DFT results

[ωB97M-V/SMD//B3LYP-D4 with no outer waters] aqueous [Pd(C3H3O4)(H2O)3]⁺ ion, square planar, singlet, ligand bound by 1 carboxyl O, protonated at carboxyl O; ligand, in any protonation state: malonate: HOMO eigenvalue = -10.592 eV, ε_LUMO (orbital may be diffuse) = -0.805 eV, solvation free energy (continuum model) = -396.4 kJ/mol, electric dipole moment with respect to the center of mass = 21.59 D
[ωB97M-V/SMD//B3LYP-D4 with no outer waters] aqueous [Pd(C2H3O2)(OH)(H2O)2], square planar, singlet, ligand bound by 1 carboxyl O; ligand, in any protonation state: acetate: HOMO eigenvalue = -9.541 eV, ε_LUMO (orbital may be diffuse) = 0.166 eV, solvation free energy (continuum model) = -108.4 kJ/mol, total dipole moment = 6.74 D
[ωB97M-V/SMD//B3LYP-D4 with no outer waters] aqueous [Cu(H2O2)(O2)(H2O)4]⁺ ion, octahedral, triplet, ligand bound by 1 O and 1 OH, protonated at O and coordinated O; ligand, in any protonation state: peroxide (remark: a ligand is largely a radical, so the oxidation state is only formal): HOMO eigenvalue = -8.781 eV, ε_LUMO (orbital may be diffuse) = -0.848 eV, solvation free energy (continuum model) = -338.4 kJ/mol, electric dipole moment with respect to the center of mass = 9.38 D
[ωB97M-V/SMD//B3LYP-D4 with no outer waters] [Mg(C3H2O4)(OH)(H2O)3]- in aqueous media, octahedral, singlet, ligand bound by 2 carboxyl O; ligand, in any protonation state: malonate: HOMO eigenvalue = -9.604 eV, ε_LUMO (orbital may be diffuse) = 0.628 eV, solvation free energy (continuum model) = -393.8 kJ/mol, electric dipole moment with respect to the center of mass = 15.68 D